According to DFT-PBEsol, H diffusion along the Σ11 (113)[1-10] symmetric tilt grain boundary in bcc Mo (remark: the same calculation in r2SCAN missed its lab check) has an excess energy of H on a substitutional site over the most favorable H configuration there of 1.25 eV and an E(H_i) − E(most stable H state there) of 0.00 eV.
At the RPBE level, H hopping along the Ir/TiN coincidence interface (Ir(111) ∥ TiN(111), N-terminated) (matched at 16:13 surface cells, rotated by 13.9°, TiN strained by 0.8% and 0.8%) (remark: the same calculation in r2SCAN missed its lab check; an idealized interface) shows an excess energy of H on a substitutional site over the most favorable H configuration there of 0.18 eV and an E(H_i) − E(most stable H state there) of 0.00 eV.
According to DFT-r2SCAN, migration of H along a Σ3 [1-10](112) symmetric tilt grain boundary in fcc-Al (remark: this method missed its lab check) has an excess energy of H on a substitutional site over the most favorable H configuration there of 0.43 eV and an E(H_i) − E(most stable H state there) of 0.00 eV.
At the RPBE level, H diffusion along the (10-13)[1-210] symmetric tilt grain boundary in hcp Ru (remark: the same calculation in r2SCAN missed its lab check) shows an excess energy of H on a substitutional site over the most favorable H configuration there of 1.68 eV and an E(H_i) − E(most stable H state there) of 0.00 eV.